Computed values

When the reaction O-H* + Hf(NMe2)4 → O-Hf(NMe2)3* + HNMe2 (Hf(NMe2)4 = tetrakis(dimethylamido)hafnium) at a full inhibitor layer of phenylphosphonic acid (bound by PhPO3H2 + OH* → PC6H5O3* + H* + H2O; 3.3 per nm²) on amorphous HfO$_2$ film surface with an areal OH density of 6.7/nm² (1.19 nm² supercell, gas pressure 10 Pa) is calculated with transition-state theory on r2SCAN+rVV10 (remark: not checked against measurements; a lower path may exist; a surface atom is drawn up, over an unknown barrier; one patch of a glass that a learned potential made; with estimated vibrations), the log10 of the net rate per site in s⁻¹ at 150 °C, ignoring competing reactions is -25.5, the log10 of the net rate per site in s⁻¹ at 250 °C, ignoring competing reactions is -21.7 and the log10 of the net rate per site in s⁻¹ at 350 °C, ignoring competing reactions is -19.0.